Relaxed structures from a DFT study of a single Ni adatom on Ni(111) under 3% of biaxial compression

They can include metastable forms and reference structures, such as a clean host or a free molecule. Learned potentials proposed many of the starting structures, and made any amorphous part.

A clean slab (Ni64, net moment 49.2 μB), relaxed in r2SCAN+rVV10 with the first 32 atoms held:
64
Lattice="9.509 0 0 4.7545 8.235 0 0 0 21.5" pbc="T T F"
Ni 1.189 0.686 2
Ni 3.566 0.686 2
Ni 5.943 0.686 2
Ni 8.32 0.686 2
Ni 2.377 2.745 2
Ni 4.755 2.745 2
Ni 7.132 2.745 2
Ni 9.509 2.745 2
Ni 3.566 4.804 2
Ni 5.943 4.804 2
Ni 8.32 4.804 2
Ni 10.698 4.804 2
Ni 4.755 6.862 2
Ni 7.132 6.862 2
Ni 9.509 6.862 2
Ni 11.886 6.862 2
Ni 2.377 1.373 4.001
Ni 4.755 1.373 4.001
Ni 7.132 1.373 4.001
Ni 9.509 1.373 4.001
Ni 3.566 3.431 4.001
Ni 5.943 3.431 4.001
Ni 8.32 3.431 4.001
Ni 10.698 3.431 4.001
Ni 4.755 5.49 4.001
Ni 7.132 5.49 4.001
Ni 9.509 5.49 4.001
Ni 11.886 5.49 4.001
Ni 5.943 7.549 4.001
Ni 8.32 7.549 4.001
Ni 10.698 7.549 4.001
Ni 13.075 7.549 4.001
Ni 0 0 6.031
Ni 2.377 0 6.031
Ni 4.755 0 6.031
Ni 7.132 0 6.031
Ni 1.189 2.059 6.031
Ni 3.566 2.059 6.031
Ni 5.943 2.059 6.031
Ni 8.32 2.059 6.031
Ni 2.377 4.117 6.031
Ni 4.755 4.117 6.031
Ni 7.132 4.117 6.031
Ni 9.509 4.117 6.031
Ni 3.566 6.176 6.031
Ni 5.943 6.176 6.031
Ni 8.32 6.176 6.031
Ni 10.698 6.176 6.031
Ni 1.189 0.686 8.05
Ni 3.566 0.686 8.05
Ni 5.943 0.686 8.05
Ni 8.32 0.686 8.05
Ni 2.377 2.745 8.05
Ni 4.755 2.745 8.05
Ni 7.132 2.745 8.05
Ni 9.509 2.745 8.05
Ni 3.566 4.804 8.05
Ni 5.943 4.804 8.05
Ni 8.32 4.804 8.05
Ni 10.698 4.804 8.05
Ni 4.755 6.862 8.05
Ni 7.132 6.862 8.05
Ni 9.509 6.862 8.05
Ni 11.886 6.862 8.05

A clean slab (Ni64, net moment 42.1 μB), relaxed in RPBE with the first 32 atoms held:
64
Lattice="9.7495 0 0 4.8748 8.4434 0 0 0 22.0439" pbc="T T F"
Ni 1.219 0.704 2.051
Ni 3.656 0.704 2.051
Ni 6.093 0.704 2.051
Ni 8.531 0.704 2.051
Ni 2.437 2.814 2.051
Ni 4.875 2.814 2.051
Ni 7.312 2.814 2.051
Ni 9.749 2.814 2.051
Ni 3.656 4.925 2.051
Ni 6.093 4.925 2.051
Ni 8.531 4.925 2.051
Ni 10.968 4.925 2.051
Ni 4.875 7.036 2.051
Ni 7.312 7.036 2.051
Ni 9.749 7.036 2.051
Ni 12.187 7.036 2.051
Ni 2.437 1.407 4.102
Ni 4.875 1.407 4.102
Ni 7.312 1.407 4.102
Ni 9.749 1.407 4.102
Ni 3.656 3.518 4.102
Ni 6.093 3.518 4.102
Ni 8.531 3.518 4.102
Ni 10.968 3.518 4.102
Ni 4.875 5.629 4.102
Ni 7.312 5.629 4.102
Ni 9.749 5.629 4.102
Ni 12.187 5.629 4.102
Ni 6.093 7.74 4.102
Ni 8.531 7.74 4.102
Ni 10.968 7.74 4.102
Ni 13.406 7.74 4.102
Ni 0 0 6.185
Ni 2.437 0 6.185
Ni 4.875 0 6.185
Ni 7.312 0 6.185
Ni 1.219 2.111 6.185
Ni 3.656 2.111 6.185
Ni 6.093 2.111 6.185
Ni 8.531 2.111 6.185
Ni 2.437 4.222 6.185
Ni 4.875 4.222 6.185
Ni 7.312 4.222 6.185
Ni 9.749 4.222 6.185
Ni 3.656 6.332 6.185
Ni 6.093 6.332 6.185
Ni 8.531 6.332 6.185
Ni 10.968 6.332 6.185
Ni 1.219 0.704 8.25
Ni 3.656 0.704 8.25
Ni 6.093 0.704 8.25
Ni 8.531 0.704 8.25
Ni 2.437 2.814 8.25
Ni 4.875 2.814 8.25
Ni 7.312 2.814 8.25
Ni 9.749 2.814 8.25
Ni 3.656 4.925 8.25
Ni 6.093 4.925 8.25
Ni 8.531 4.925 8.25
Ni 10.968 4.925 8.25
Ni 4.875 7.036 8.25
Ni 7.312 7.036 8.25
Ni 9.749 7.036 8.25
Ni 12.187 7.036 8.25
